DFT-HSE06 gives O-site Si (SiO) in wurtzite beryllium oxide (remark: this charge state isn't settled) a nearest-neighbour distance dNN of Si (neighbour: Be), charge 0 of 1.98 Å, a Si dopant offset from the lattice site at q = 0 of 0.09 Å, a nearest-neighbour distance dNN of Si (neighbour: Be), charge -1 of 1.97 Å, a Si dopant offset from the lattice site at q = -1 of 0.08 Å, a nearest-neighbour distance dNN of Si (neighbour: Be), charge -2 of 1.94 Å and a Si dopant offset from the lattice site at q = -2 of 0.08 Å.